DFT results

We ran PBEsol+DMFT on ordered KTa0.5Nb0.5O3 (space group R3, No. 146) and found that its largest long-lived d-shell local moment in the paramagnetic state is 0.000 Bohr magnetons and its largest instantaneous d-shell magnetic moment is 1.362 Bohr magnetons.